G0W0@ωB97X-D3(BJ)//ωB97X-D3(BJ) predicts that gaseous Al(allyl)2 (name: bis(allyl)aluminium) (remark: not checked against measurements) has a binding energy of the occupied level numbered 13 from the HOMO, degenerate sets counted once of 14.8 eV, a binding energy of the occupied level numbered 14 from the HOMO, degenerate sets counted once of 15.7 eV, a binding energy of the occupied level numbered 15 from the HOMO, degenerate sets counted once of 16.5 eV, a binding energy of the occupied level numbered 16 from the HOMO, degenerate sets counted once of 18.3 eV, a binding energy of the occupied level numbered 17 from the HOMO, degenerate sets counted once of 18.7 eV and a binding energy of the occupied level numbered 18 from the HOMO, degenerate sets counted once of 21.6 eV.
G0W0@ωB97X-D3(BJ)//ωB97X-D3(BJ) gives gaseous RuO2(OH) (name: hydroxodioxoruthenium) (remark: not checked against measurements) a binding energy of the occupied level numbered 13 from the HOMO, degenerate sets counted once of 17.9 eV, a binding energy of the occupied level numbered 14 from the HOMO, degenerate sets counted once of 29.1 eV, a binding energy of the occupied level numbered 15 from the HOMO, degenerate sets counted once of 29.8 eV and a binding energy of the occupied level numbered 16 from the HOMO, degenerate sets counted once of 31.1 eV.
G0W0@ωB97X-D3(BJ)//ωB97X-D3(BJ) gives gaseous W(C6H6)(CO)2 (name: (benzene)dicarbonyltungsten) (remark: not checked against measurements) a binding energy of the occupied level numbered 13 from the HOMO, degenerate sets counted once of 18.1 eV, a binding energy of the occupied level numbered 14 from the HOMO, degenerate sets counted once of 20.2 eV, a binding energy of the occupied level numbered 15 from the HOMO, degenerate sets counted once of 24.3 eV, a binding energy of the occupied level numbered 16 from the HOMO, degenerate sets counted once of 27.0 eV and a binding energy of the occupied level numbered 17 from the HOMO, degenerate sets counted once of 33.1 eV.
G0W0@ωB97X-D3(BJ)//ωB97X-D3(BJ) gives gaseous VO(OMe)2 (name: dimethoxooxovanadium) (remark: not checked against measurements) a binding energy of the occupied level numbered 13 from the HOMO, degenerate sets counted once of 16.1 eV, a binding energy of the occupied level numbered 14 from the HOMO, degenerate sets counted once of 22.3 eV, a binding energy of the occupied level numbered 15 from the HOMO, degenerate sets counted once of 27.5 eV and a binding energy of the occupied level numbered 16 from the HOMO, degenerate sets counted once of 30.6 eV.